First-principles data

one Au adatom on strained W(110) (ε<sub>xx</sub> = ε<sub>yy</sub> = +3%); PBEsol (remark: the same calculation in r2SCAN+rVV10 missed its lab check on metal adatoms); adatom binding energy relative to the free atom (negative = bound): -4.226 eV